{"compound": "monoclinic Mg2 Nb2 S7", "space_group": "C2/m", "method": "HSE06", "average distance between Mg and its 6 nearest neighbours [Å]": 2.628}
{"compound": "orthorhombic Co2 Hf1 Zn1 Zr1", "space_group": "Imm2", "method": "HSE06", "calculated energy gap [eV]": 0.00}
{"compound": "cubic Co2 Nb1 Ti1", "space_group": "Fm-3m", "method": "HSE03", "DOS within ~0.2 eV of E_F [states/eV per atom]": 0.650, "spin polarization near the Fermi level [%]": 73.36, "G_Hill [GPa]": 83.55, "E_VRH [GPa]": 214.6, "elastic stiffness constant C11 [GPa]": 253.4, "elastic stiffness constant C12 [GPa]": 122.0}
{"compound": "orthorhombic ordered Hf0.5Ti0.5RuO4", "space_group": "Cmmm", "method": "PBEsol+DMFT", "calculated energy gap [eV]": 0.00}
{"compound": "tetragonal Ca1 In2 Se4", "space_group": "I422", "method": "HLE17", "hole conductivity effective mass (directional harmonic mean) [m₀]": 0.792}
{"compound": "tetragonal Ag2 Ca1 Zr2", "space_group": "I4/mmm", "method": "r²SCAN+SOC", "atomic volume [Å³/atom]": 24.0}
{"compound": "tetragonal ordered MgSe0.4Te0.6", "space_group": "I-4m2", "method": "r²SCAN+D4", "remark": "without LO-TO splitting", "ω_max(Γ) [1/cm]": 306}
{"compound": "monoclinic Cl4 Fr2 I1 Na3", "space_group": "Cm", "method": "PET-MAD-S 1.6 (machine-learned potential)", "G_Hill [GPa]": 6.78, "E_VRH [GPa]": 17.94, "Γ-point frequency of the computational cell's topmost phonon branch [1/cm]": 199.3, "formation energy referenced to the C2/m phases of Fr2Na3I5 and Fr2Na3Cl5 [meV atom⁻¹]": 17.70, "isotropic Poisson ratio (VRH)": 0.323, "speed of sound (longitudinal, polycrystalline) [km/s]": 2.596}
{"compound": "monoclinic Ba4 Bi1 Zn5", "space_group": "C2/m", "method": "PBEsol", "atomic volume [Å³/atom]": 29.2}
{"compound": "tetragonal S1 Ta1", "space_group": "I4_1md", "method": "HSE06", "atomic volume [Å³/atom]": 15.1}
{"compound": "rhombohedral Ag1 Ba2 Br6 Li1", "space_group": "R3", "method": "PBEsol", "ε_s": 9.4}
{"compound": "trigonal Au2 Ga1 Mg1 Zn1", "space_group": "P3m1", "method": "HSE06", "calculated energy gap [eV]": 0.00}
{"compound": "tetragonal ordered Ba0.25Sr0.75S", "space_group": "P4/mmm", "system": "2 GPa", "method": "r²SCAN0", "calculated minimum direct energy gap [eV]": 4.137}
{"compound": "Ba2YS3", "space_group": "P-3m1", "method": "r2SCAN", "ab-plane electron-phonon resistivity at 300 K [uOhm cm]": 26.92, "phonon-limited resistivity along the c axis at 300 K [uOhm cm]": 92.91, "electron-phonon mass enhancement parameter λ": 0.238, "electronic mean free path ℓ at 300 K [nm]": 9.355}
{"compound": "tetragonal Co3 Ir3 Mo1 Ti1", "space_group": "P-4m2", "method": "HSE06", "atomic volume [Å³/atom]": 12.7}
{"compound": "cubic Al1 Hf1 O6 Sr2", "space_group": "Fm-3m", "method": "LDA", "DOS within ~0.2 eV of E_F [states/eV per atom]": 0.462}